Calculations on trigonal GeGaBiSe (No. 156) (at the lattice parameters of GeGaSbSe) with revPBE0 yield a calculated VBM–CBM gap of 0.94 eV. With HSE, we obtain for tetragonal ordered Ba2.5Sr1.5CaZn (No. 107) (I4mm ordered phase, 53% dissimilar pairs) a calculated VBM–CBM gap of 0.00 eV.